DFT results

α-cristobalite SiO2(101) with 4.9 single silanols per nm², band of the antisymmetric C-H stretch of CH3 bonded to N (the lower in wavenumber of 2 such; 3 modes per cell) at the reacting site after the step Zn-O-H* + Hf(NMe2)4 → Zn-O-Hf(NMe2)3* + HNMe2 (earlier: ZnMe2 binds at O-H and loses Me as CH4, then H2O replaces the grafted group's Me with OH, releasing CH4), 1.6 nm² cell; DFT (PBEsol) (remark: not checked against measurements; the product may have lower forms); infrared intensity (per cell, field normal to the surface) 10 km/mol
(2×1)-reconstructed Si(100) surface with each dimer capped by one NH<sub>2</sub> and one H and all NH<sub>2</sub> on the same side of the row, band of the antisymmetric N-H stretch of NH2 bonded to Si (4 modes per cell), 1.2 nm² supercell; DFT (PBEsol) (remark: not checked against measurements); infrared intensity (per cell, field normal to the surface) 3.1 km/mol